DFT results

compound	symmetry	method	enthalpy of formation [eV per atom]	expt.
orthorhombic LaCo$_5$Ge$_3$	Pnma	r²SCAN	-0.21	-
tetragonal BeAl$_2$SiN$_4$	I$\bar{4}$2m	r²SCAN	-1.47	-
trigonal MgZn$_2$N$_2$	P$\bar{3}$m1	optB86b-vdW	-0.31	-
tetragonal ZnMnAl$_4$S$_8$	P$\bar{4}$	r2SCAN+rVV10	-1.21	-
cubic Cu$_2$MnIn	Fm$\bar{3}$m	r²SCAN	-0.06	-
monoclinic calcium metasilicate (CaSiO$_3$)	C2/c	r²SCAN	-3.23	CaSiO3 (triclinic, P-1): formation enthalpy -1635 kJ/mol
rhombohedral Ca$_3$SnTe$_4$	R$\bar{3}$m	r2SCAN+rVV10	-1.49	-
hexagonal Bi$_2$Si$_3$O$_9$	P6$_3$/m	r²SCAN	-2.45	-
rhombohedral Li$_4$SrP$_2$	R$\bar{3}$m	HSE06+D3	-1.03	-
monoclinic Li$_3$Cr$_2$VO$_6$	C2/m	r2SCAN+U	-2.43	-
NdFe2Al	Pmma	r2SCAN+rVV10	-0.18	-
orthorhombic Sr$_2$BeO$_3$	Cmce	r²SCAN	-2.97	-
hexagonal Ti$_3$N	P6$_3$/mmc	r²SCAN	-1.02	-
tetragonal HfTaN$_2$	P4/mmm	r²SCAN	-1.44	-
HfZr4N5	R-3m	GGA-PBEsol	-1.93	-
monoclinic YTiNbO$_6$	P2$_1$/c	HSE06	-3.26	-
monoclinic La$_2$NiZn	P2$_1$/m	r2SCAN+rVV10	-0.27	-
TbFe4Al8	I4/mmm	r²SCAN	-0.38	-
BiMoO4	P-1	r²SCAN	-1.76	-
Sr3GeO5	I4cm	r²SCAN	-2.77	-
NaCa2OsO6	P21/c	r2SCANh	-2.14	-
tetragonal MnNi$_6$As	P4/mmm	r2SCAN+rVV10	-0.18	-
orthorhombic TaGa$_2$	Cmmm	optB86b-vdW	-0.13	-
orthorhombic CsDyCdTe$_3$	Cmcm	HSEsol	-1.27	-